Simulation summary

* SiH2N(C(CH3)(NCH3))(CH3)* → Me-amd* + SiH2* on the Co(0001) surface, Me-amd: N,N'-dimethylacetamidinate: r2SCAN+rVV10//rev-vdW-DF2 (remark: not checked against measurements) reaction energy with each species adsorbed separately 0.11 eV
* α-Al2O3(0001) bearing 15.3 bridging OH per nm² (hydroxylated), reaction O-H* + Al2Cl6 → O-Al2Cl5* + HCl (first ligand exchange), lateral cell size 1.37 nm²: rev-vdW-DF2//r2SCAN+rVV10 (remark: not checked against measurements) reaction energy from separated reactants to separated products at the most favorable site found -2.51 eV